Computed values

- formation of NiCl* and HCl* from NiCl2* and H* on Ni-terminated δ-Ni2Si(100), axes chosen so that b < a < c: rev-vdW-DF2 (remark: the saddle has no imaginary mode on a rigid slab) breaking Ni-Cl bond distance at the TS 4.22 Å, length of the forming Cl-H bond in the transition state 1.47 Å, transition-state net Bader charge of the adsorbate -0.59 e, zero-point energy correction to the forward activation energy -0.05 eV
- NiCl2* → NiCl* + Cl* on Al/Ni-terminated NiAl(110): rev-vdW-DF2 breaking Ni-Cl bond distance at the TS 2.93 Å, imaginary frequency of the transition state (magnitude, rigid slab) 19 cm^-1, transition-state net Bader charge of the adsorbate -1.75 e, zero-point energy correction to the forward activation energy -0.01 eV